[BEEF-vdW] GeHg2Na2Sn in P-6m2, hexagonal: density of states within about 0.2 eV of the Fermi energy = 0.400 states/eV per atom
[r²SCAN] HgMg2Sn2Te5 in Cm, monoclinic: volume = 29.3 A^3/atom
[r2SCAN+rVV10] PbSe2Zn in I-42d, tetragonal (remark: doubtful): effective mass of electrons = 0.41 m0
[MACE-MPA-0 (machine-learned potential)] PdPtGe in P63mc: volume = 16.2 A^3/atom
[TASK] Xe in Fm-3m, at 4 GPa: orientationally averaged effective hole mass (harmonic average) = 0.937 m0
[r²SCAN] AgNi3 in Pmm2, orthorhombic: density of states within about 0.2 eV of the Fermi energy = 0.957 states/eV per atom, ⟨vF⟩ = 2.790 10⁵ m/s, spin polarisation of the electronic states near the Fermi level = -69.03 %, maximum spin magnetic moment on a single atom = 0.774 Bohr magnetons, orbital magnetic moment of the most magnetic element = 0.057 Bohr magnetons
[LDA] AlAuHf2 in I4/mmm, tetragonal: density of states within about 0.2 eV of the Fermi energy = 0.873 states/eV per atom, ⟨vF⟩ = 4.320 10⁵ m/s
[r²SCAN] Br6K2U in Fm-3m, cubic: magnetic moment = 0.22 μB per atom